Calculated properties

Task: estimate the RPBE result for C at the Σ7 (0001) twist GB in hcp Ru (1.33 nm² per solute atom) (remark: the same calculation in r2SCAN missed its lab check).
Answer: segregation energy from an interstitial site in bulk Ru (negative if bound) (most stable site) -1.21 eV

Q: What does r2SCAN meta-GGA give for H at the coincidence interface of Ru(0001) with β-Si3N4(0001) (one solute atom per 1.58 nm², matched at 25:3 surface cells, rotated by 30°, Si3N4 strained by 2.6% and 2.6%) (remark: not checked against measurements; an idealized interface, with no sites tried inside the Si3N4)?
A: The segregation energy from an interstitial site in bulk Ru (negative if bound) (most stable site) is -0.70 eV.